Simulation summary

N-doped (20-21)[1-210] symmetric tilt grain boundary in hcp Ru, interstitially segregated, 1.39 solute atoms per square nanometre
functional: PBEsol + Landauer transport
remark: the same calculation in r2SCAN missed its lab check on pure metals' clean boundaries; may not be converged
specific resistance added to the clean boundary's: 0.020 fΩ m²
specific resistance: 0.492 fΩ m²
mean electron reflection probability: 42.3 %
Landauer conductance per area: 0.8611 ×10¹⁵ S/m²

P at the Σ3 CSL twist boundary on the (110) plane of bcc Mo, solute in place of Mo, solute density per area 1.19 nm⁻²
functional: PBEsol + Landauer transport
remark: the same calculation in r2SCAN missed its lab check on pure metals' clean boundaries; may not be converged
specific resistance added to the clean boundary's: 0.158 fΩ m²
specific resistance: 0.899 fΩ m²
mean electron reflection probability: 51.8 %
Landauer conductance per area: 0.5765 ×10¹⁵ S/m²